Calculated properties

Calculations on a substitutional I impurity at the Te site (ITe) in monoclinic ZrHfSe2Te2 (P2/m, no. 10) (1 in 8) with PET-MAD-S 1.6 (machine-learned potential) (remark: doubtful: it includes the strain energy of another functional's geometry) yield a ΔE_sub of -0.5 eV.
With MACE-MPA-0+D3(BJ) (machine-learned potential), we obtain for a substitutional O impurity at the N site (ON) (site 3 of 6) in trigonal YGa4InN6 (P3m1, no. 156) (1 in 18) a ΔE_sub of -2.0 eV.